Calculations on α-beryllium sulfate (-1% (001) biaxial strain) with LDA yield an E_strained − E_unstrained of 0.640 meV/atom and a mean in-plane stress σ∥ (positive = tensile) of -0.446 GPa. With PBE+D3(BJ), we obtain for B3 aluminum arsenide (-1.5% (001) biaxial strain) an E_strained − E_unstrained of 3.628 meV/atom and a mean in-plane stress σ∥ (positive = tensile) of -1.711 GPa. Calculations on B2 ruthenium aluminide (applied [110]–[001] shear of +1.5%) with PET-OMat-S (machine-learned potential) yield an E_strained − E_unstrained of 1.225 meV/atom and a τ_shear of 1.893 GPa. Calculations on alpha-gallium nitride ([0001] axis strained uniaxially by -3%) with PET-OMat-S (machine-learned potential) yield an E_strained − E_unstrained of 11.62 meV/atom and a uniaxial normal stress (compression negative) of -10.23 GPa. Calculations on orthorhombic Al1 H1 O2 (Pmn21) (+3% (001) biaxial strain) with r2SCAN+rVV10 yield an E_strained − E_unstrained of 15.44 meV/atom and a mean in-plane stress σ∥ (positive = tensile) of 11.58 GPa. With MS2, we obtain for MgZn2O3 (I4/mmm) (-0.75% uniaxial strain along [001]) an E_strained − E_unstrained of 0.257 meV/atom and a uniaxial normal stress (compression negative) of -1.347 GPa. Calculations on 3C-gallium phosphide (-0.75% (001) biaxial strain) with MACE-MPA-0 (machine-learned potential) yield an E_strained − E_unstrained of 0.889 meV/atom and a mean in-plane stress σ∥ (positive = tensile) of -0.909 GPa. Calculations on wurtzite AlN (P63mc) (+2% biaxial strain in the (0001) plane) with PET-OMAD-S (machine-learned potential) yield an E_strained − E_unstrained of 10.93 meV/atom and a mean in-plane stress σ∥ (positive = tensile) of 8.040 GPa. Calculations on Cu2O (Pn-3m) (+1.5% uniaxial strain along [001], other dimensions held) with PBEsol yield an E_strained − E_unstrained of 1.038 meV/atom and a uniaxial normal stress (compression negative) of 2.056 GPa. With SevenNet-l3i5 (machine-learned potential), we obtain for rock-salt ScN (Fm-3m) (+1.5% biaxial strain in the (001) plane) an E_strained − E_unstrained of 6.330 meV/atom and a mean in-plane stress σ∥ (positive = tensile) of 5.665 GPa. With PET-OMat-S (machine-learned potential), we obtain for tetragonal ordered Sc0.5In0.5N (P4/mmm) (biaxially strained by -3% in the (001) plane, cell otherwise fixed) an E_strained − E_unstrained of 32.63 meV/atom and a mean in-plane stress σ∥ (positive = tensile) of -15.47 GPa. Calculations on α-titanium (+1.6% (0001) biaxial strain) with GFN1-xTB (tight binding) yield an E_strained − E_unstrained of 7.872 meV/atom and a mean in-plane stress σ∥ (positive = tensile) of 3.993 GPa.